DFT results

Formula & Symmetry & Case & observed & Method & Remark & Conduction band minimum below the vacuum level [eV] \\
\hline
MoSTe & Cm & sheet, 1 layer & - & DFT (PBE) & doubtful & 3.52 \\
Sc2TiSiO7 & No. 8 & (010)-oriented surface, 13.0 Å thick film & - & r2SCAN meta-GGA & - & 2.22 \\
HfZr2TiO8 & No. 65 & (010)-oriented surface, 6.8 Å thick film & - & r2SCAN meta-GGA & - & 3.78 \\
chalcopyrite MgSnAs2 & - & (110)-oriented surface, 6.5 Å thick film & - & HSE06@PBE & - & 4.47 \\
NaZnF3 (sodium zinc fluoride) & No. 62 & (001)-oriented surface, 5.4 Å thick film & - & DFT (PBEsol) & - & 3.25 \\
Na6SbBi & P-6m2 & (11-20) surface, 5.4 Å film & - & DFT-LDA & - & 2.75 \\
elpasolite-type Cs2AgInF6 & - & (110)-oriented surface, 6.4 Å thick film & - & PBE+D3 & - & 3.36 \\
InGaSb2 & No. 156 & (11-20)-oriented surface, 4.5 Å thick film & - & DFT (PBEsol) & - & 3.81 \\
GeSb2Te4 (GST124) & - & 2D slab & - & DFT (PBEsol) & doubtful & 4.91 \\
GaAl2As3 & No. 44 & (100)-oriented surface, 6.0 Å thick film & - & DFT (PBE) & - & 4.97 \\
GaGeTe (gallium germanium telluride) & - & 2D slab & - & DFT-LDA & - & 4.35 \\
CdHgTe2 & No. 26 & (110)-oriented surface, 8.0 Å thick film & - & DFT (PBEsol) & - & 4.11 \\
Sc2Te3 (scandium(III) telluride) & - & 2D slab & - & revTPSS & - & 4.79 \\
α-gallium oxide & - & (0001)-oriented surface, 6.7 Å thick film & Ga2O3 (β): electron affinity = 4 eV (bulk) & HSE06@PBE & - & 3.47 \\
tetragonal silver(II) oxide & - & (001)-oriented surface, 11.5 Å thick film & - & LAK & - & 5.64 \\
HfSiO4 & Pmn21 & (100) surface, 7.5 Å film & - & DFT (PBEsol) & - & 2.77 \\
alpha-SnO & P4/nmm & sheet, 1 layer & SnO (P4/nmm): electron affinity = 3.8 eV (printed film about 4 nm thick, UPS) & DFT-LDA & - & 2.70 \\
tetragonal bismuth oxyiodide & No. 129 & 2D slab, 1 layer thick & - & PBE+D3(BJ) & - & 4.66 \\
Al2PAs & No. 156 & (11-20)-oriented surface, 11.8 Å thick film & - & DFT (PBEsol) & - & 3.98 \\
W2S3Se & No. 8 & 2D slab, 1 layer thick & - & PBE+D3(BJ) & doubtful & 3.48 \\
Y2Se3 (yttrium(III) selenide) & No. 166 & 2D slab, 1 layer thick & - & DFT-LDA & - & 4.96 \\
zinc-blende GaN & F-43m & (110) surface, 11.1 Å film & GaN (P63mc): electron affinity = 4.11 eV (n-type) & DFT (PBEsol) & - & 4.25 \\
TiO2(B) & C2/m & (100) surface, 17.6 Å film & TiO2 (rutile, P42/mnm): electron affinity = 3.9 eV (approximate) & rev-vdW-DF2 & - & 5.01 \\
NaAuTe & No. 194 & (11-20)-oriented surface, 9.4 Å thick film & - & HSEsol & - & 3.06 \\
LuTaO4 (lutetium tantalate) & No. 13 & (001)-oriented surface, 10.5 Å thick film & - & DFT (PBE) & - & 2.96 \\
Zr3Se2S4 & P-1 & sheet, 2 layers & - & r²SCAN+D3(BJ) & - & 5.27 \\
Al3P2As & P3m1 & (11-20) surface, 5.9 Å film & - & DFT (PBEsol) & - & 5.22 \\
BN (boron nitride) & No. 187 & 2D slab, 2 monolayers & BN (cubic, F-43m): electron affinity = -0.3 eV & optB88-vdW & doubtful & 1.51 \\
HfOTe & No. 156 & (11-20)-oriented surface, 7.1 Å thick film & - & optB88-vdW & - & 4.25 \\
Ge3Si & R3m & (11-20) surface, 7.9 Å film, hydrogen-capped & - & PBEsol+D3(BJ)-ATM & - & 3.30 \\
Ga4AsSb3 & No. 8 & (010)-oriented surface, 6.4 Å thick film & - & DFT (PBEsol) & - & 4.55 \\
LiInSe2 (lithium indium diselenide) & No. 33 & (010)-oriented surface, 8.4 Å thick film & - & rev-vdW-DF2 & - & 4.31 \\